DFT results

According to DFT-PBE, a (112̄0) slab of LaI (lanthanum monoiodide) (space group P6₃/mmc) (8.0 Å thin film) has a mean nearest-neighbour distance of 3.255 angstrom, a slab thickness between the outermost nuclei of 6.474 angstrom and a minimum nearest-neighbour distance of 3.186 angstrom.
According to DFT-PBE, the (0001) surface of hcp Co (space group P63/mmc) (10.1 Å film) has a mean nearest-neighbour distance of 2.440 angstrom, a slab thickness between the outermost nuclei of 7.969 angstrom and a minimum nearest-neighbour distance of 2.428 angstrom.